Computed values

Within r²SCAN, an O atom (bonded to 1 Ga and 3 Zn at 1.84 to 2.14 Å) in a-GaZnO (Ga:Zn = 1:1) (pristine, quenched model 2) (remark: such values missed their lab check; a learned potential made the glass) is found to have a ¹⁷O C_Q of 2.49 MHz and a quadrupole asymmetry parameter η of 0.79.